Calculated properties

Within r²SCAN ΔSCF on r²SCAN+rVV10 geometries, a Zn atom (bonded to 2 O of the surface) of the adsorbed product of the step O-H* + O-ZnEt* → (O)2Zn* + C2H6 (earlier: ZnEt2 binds at O-H and loses Et as C2H6) on am-InGaZnO4 with a surface OH concentration of 6.9 per nm² (adsorbed at an areal density of 0.86/nm²) (remark: not checked against measurements; one small patch, and a learned potential made the glass; the surface is metastable, as it has a lower form; the product may have lower forms) is found to have a core-level Zn 2p3/2 binding-energy shift (relative to Zn bonded to 2 C in gaseous ZnEt2) of -0.75 eV, an initial-state part of the Zn 2p3/2 shift (relative to Zn bonded to 2 C in gaseous ZnEt2) of 0.12 eV and a final-state (screening) part of the Zn 2p3/2 shift (relative to Zn bonded to 2 C in gaseous ZnEt2) of -0.87 eV.